{"compound": "Ir2ZnGa", "space_group": "Cmmm", "method": "r2SCAN", "elastic Debye temperature θ_D [K]": 362.1}